Sr3SnSe4 (Cmmm) by TM -> volume per atom 29.6 Å³ per atom